Simulation summary

With GGA-PBEsol, we obtain for ScZr2Rh4Zn (R-3m) an electronic DOS in a window of about ±0.4 eV centered on the Fermi energy of 0.582 states/eV per atom.

With optB88-vdW, we obtain for Pd3Te4 (C2/m) an electronic DOS in a window of about ±0.4 eV centered on the Fermi energy of 0.443 states/eV per atom.

Calculations on a phosphorus atom occupying a sulfur lattice site (P_S) (site 2 of 5) in Nb2W2S5Se3 (Pm) (substituted fraction x = 1/10) with r2SCAN+D3(BJ) yield an electronic DOS in a window of about ±0.4 eV centered on the Fermi energy of 0.477 states/eV per atom.

Calculations on the neutral boron interstitial (B_i) in SrNiGa3 (I4mm) (25 atoms per supercell) with BEEF-vdW yield an electronic DOS in a window of about ±0.4 eV centered on the Fermi energy of 0.434 states/eV per atom.

With GGA-PBEsol, we obtain for a lithium atom occupying a gold lattice site (Li_Au) (next to 6 Ga and 3 Sc) in ScAuGa (P31m) (substituted fraction x = 1/9) an electronic DOS in a window of about ±0.4 eV centered on the Fermi energy of 0.433 states/eV per atom.

With HISS, we obtain for a neutral missing tellurium atom (V_Te) (site 1 of 2) in Y4SiSbTe2 (P2/m) (32 atoms per supercell) an electronic DOS in a window of about ±0.4 eV centered on the Fermi energy of 0.272 states/eV per atom.

With r2SCAN+rVV10, we obtain for Mn3Ru3ZnP4 (P-6m2) an electronic DOS in a window of about ±0.4 eV centered on the Fermi energy of 0.456 states/eV per atom, a DOS spin polarization near EF of -13.15 % and a max. atomic spin moment ms of 3.165 μB.

With GGA-PBEsol, we obtain for CoNiCu3 (Cm) an electronic DOS in a window of about ±0.4 eV centered on the Fermi energy of 0.857 states/eV per atom, a DOS spin polarization near EF of -37.45 %, a Hill-averaged shear modulus GH of 78.79 GPa, a VRH Young's modulus of 208.2 GPa, a max. atomic spin moment ms of 1.548 μB and a polycrystalline Poisson's ratio ν (Hill average) of 0.321.

Calculations on CrMnIrSi (F-43m) with GGA-PBEsol (remark: doubtful) yield an electronic DOS in a window of about ±0.4 eV centered on the Fermi energy of 0.374 states/eV per atom, a DOS spin polarization near EF of 73.48 % and a max. atomic spin moment ms of 2.810 μB.

With HISS, we obtain for LaMn2BSi2 (P4/mmm) an electronic DOS in a window of about ±0.4 eV centered on the Fermi energy of 0.210 states/eV per atom, a DOS spin polarization near EF of 49.75 % and a max. atomic spin moment ms of 1.543 μB.

With GGA-PBEsol, we obtain for a neutral lanthanum-on-rhodium antisite (La_Rh) in La2RhSi3 (P6/mmm) (24 atoms per supercell) an electronic DOS in a window of about ±0.4 eV centered on the Fermi energy of 0.470 states/eV per atom.

Calculations on TiAl2 (I41/amd) with r2SCAN+SOC yield an electronic DOS in a window of about ±0.4 eV centered on the Fermi energy of 0.418 states/eV per atom.